First-principles data

Crystal & Symmetry & Theory & Result \\
\hline
In$_2$Ca$_5$P$_6$ & Pbam & r2SCAN meta-GGA & average QTAIM atomic volume of Ca 14.0 Å³; average QTAIM atomic volume of In 20.7 Å³; average QTAIM atomic volume of P 32.2 Å³ \\
Zn$_2$Rh$_2$Ca & P4/mbm & r2SCAN meta-GGA & average QTAIM atomic volume of Ca 12.5 Å³; average QTAIM atomic volume of Rh 20.7 Å³; average QTAIM atomic volume of Zn 12.7 Å³ \\
Ag$_2$TiMg & Fm$\bar{3}$m & r2SCAN meta-GGA & average QTAIM atomic volume of Mg 5.9 Å³; average QTAIM atomic volume of Ti 12.3 Å³; average QTAIM atomic volume of Ag 26.0 Å³ \\
ordered Hf$_{1.5}$Zr$_{0.5}$Ni & Fmm2 & r2SCAN meta-GGA & average QTAIM atomic volume of Hf 18.1 Å³; average QTAIM atomic volume of Zr 17.2 Å³; average QTAIM atomic volume of Ni 17.8 Å³ \\
V$_3$Fe$_2$P$_6$O$_{24}$Te & P1 & r²SCAN+U & average QTAIM atomic volume of Fe 11.2 Å³; average QTAIM atomic volume of V 7.5 Å³; average QTAIM atomic volume of P 2.8 Å³; average QTAIM atomic volume of O 15.1 Å³; average QTAIM atomic volume of Te 14.6 Å³ \\
AgGa5Se8 & P-42m & r²SCAN+rVV10 & average QTAIM atomic volume of Ag 23.1 Å³; average QTAIM atomic volume of Ga 14.7 Å³; average QTAIM atomic volume of Se 30.8 Å³ \\
Ga$_4$Ag$_3$MgSr$_2$ & P$\bar{4}$m2 & r2SCAN meta-GGA & average QTAIM atomic volume of Sr 19.9 Å³; average QTAIM atomic volume of Mg 7.9 Å³; average QTAIM atomic volume of Ag 25.9 Å³; average QTAIM atomic volume of Ga 24.3 Å³ \\
ordered Rb$_{1.5}$Li$_{0.5}$CdH$_4$ & P$\bar{3}$m1 & r2SCAN meta-GGA & average QTAIM atomic volume of Rb 28.2 Å³; average QTAIM atomic volume of Li 4.3 Å³; average QTAIM atomic volume of Cd 24.3 Å³; average QTAIM atomic volume of H 13.8 Å³ \\
PtCo$_5$Ti$_6$ & Immm & r2SCAN meta-GGA & average QTAIM atomic volume of Ti 9.9 Å³; average QTAIM atomic volume of Co 16.6 Å³; average QTAIM atomic volume of Pt 23.4 Å³ \\
TiFeTlS$_3$ & P$\bar{1}$ & r2SCAN meta-GGA & average QTAIM atomic volume of Tl 29.6 Å³; average QTAIM atomic volume of Fe 11.6 Å³; average QTAIM atomic volume of Ti 9.4 Å³; average QTAIM atomic volume of S 25.4 Å³ \\
BPSe4 & P222 & r²SCAN+rVV10 & average QTAIM atomic volume of B 6.8 Å³; average QTAIM atomic volume of P 15.2 Å³; average QTAIM atomic volume of Se 30.7 Å³ \\
Y2IrPd & P4/mmm & r2SCAN meta-GGA & average QTAIM atomic volume of Y 14.5 Å³; average QTAIM atomic volume of Ir 28.5 Å³; average QTAIM atomic volume of Pd 24.7 Å³ \\
AuNi$_2$ & Fd$\bar{3}$m & r2SCAN meta-GGA & average QTAIM atomic volume of Ni 10.4 Å³; average QTAIM atomic volume of Au 17.2 Å³ \\
ordered Ba$_{1.5}$Ca$_{0.5}$PbO$_3$ & P$\bar{3}$m1 & r2SCAN meta-GGA & average QTAIM atomic volume of Ba 25.1 Å³; average QTAIM atomic volume of Ca 11.0 Å³; average QTAIM atomic volume of Pb 26.8 Å³; average QTAIM atomic volume of O 15.8 Å³ \\
CuTi$_6$Se$_2$ & P$\bar{6}$2m & r2SCAN meta-GGA & average QTAIM atomic volume of Ti 12.6 Å³; average QTAIM atomic volume of Cu 19.9 Å³; average QTAIM atomic volume of Se 23.1 Å³ \\
Fe$_3$Mg$_2$O$_8$ & C2/m & r²SCAN+U & average QTAIM atomic volume of Mg 5.1 Å³; average QTAIM atomic volume of Fe 6.8 Å³; average QTAIM atomic volume of O 13.2 Å³ \\